[HSE06+D3] rhombohedral tin diselenide (SnSe2) (space group R-3m), atomically thin sheet, 2 layers: avg. NN distance r_NN = 2.699 Å, z_max − z_min of the atomic positions = 9.637 Å, mean interlayer distance = 6.511 Å
[r²SCAN] (010)-oriented orthorhombic Ti-Ru compound Ti3Ru surface (space group Immm), 8.9 Å film: avg. NN distance r_NN = 2.565 Å, separation of the film's two opposite outermost atomic planes = 6.756 Å, min. internuclear distance = 2.511 Å